First-principles data

Task: estimate the HSE06+D3(BJ) result for a freestanding sheet of UB2O6 (uranyl metaborate) (#5) (layer count 3).
Answer: electron affinity 4.6 eV

Q: What does hybrid DFT (HSE06) give for Y3GaSi3 (#44)?
A: The density of states within about 0.2 eV of the Fermi level is 0.303 states/eV per atom.